First-principles data

Formula & System & Theory & Zero-point energy [eV] \\
\hline
gaseous AlCl2(NMe3) & name: dichloro(trimethylamine)aluminium & ωB97X-D3(BJ) & 3.479 \\
gaseous SiEt2⁻ & doublet, anion of: diethylsilicon & ωB97X-D3(BJ) & 3.506 \\